Simulation summary

According to HSE06 hybrid DFT, P substituting for S (site 4 of 4) in RbIn5S8 (space group C2/m) (1 in 16) has a calculated energy separation between the highest filled and lowest empty states of 1.078 eV, a net μ_spin per cell of 1 Bohr magnetons and a highest spin magnetic moment among all atomic sites of 0.428 Bohr magnetons.
According to HSE06 hybrid DFT, a neutral Sr vacancy in SrPdGe3 (space group I4mm) (25-atom cell) has a density of states within about 0.4 eV of the Fermi energy of 0.328 states/eV per atom.
At the HISS level, the (10-11) surface of TiAg2 (space group P6/mmm) (4.5 Å film) shows a work function of 4.13 eV.
At the HISS level, a (100)-oriented surface of PuOCl (space group P4/nmm, no. 129) (3.9-Å-thick slab) shows a magnetic moment of 1.67 μ_B/atom.
At the r2SCAN meta-GGA level, a (110)-oriented surface of Zn2CdO3 (space group Cmc2_1, no. 36) (10.1-Å-thick slab) shows an electron affinity (EA) of 4.71 eV.
According to DFT (PBEsol), TaW3N4 (space group P-6m2, no. 187) (remark: without LO-TO splitting) has a highest phonon wavenumber at q = 0 (without LO–TO splitting) of 547 cm-1.
According to DFT (PBEsol), a neutral Pt vacancy in Hf6PtBi (space group Pm-3) (32-atom cell, from the pure elements) has an energy of formation of 5.36 eV.
At the PBEsol+DMFT level, a substitutional Mg impurity at the Fe site in Heusler MnFe2Si (1 in every 16 substituted) shows a largest local d moment surviving at long times in the paramagnet of 2.753 Bohr magnetons and a largest unscreened (instantaneous) d-shell local moment of 3.073 Bohr magnetons.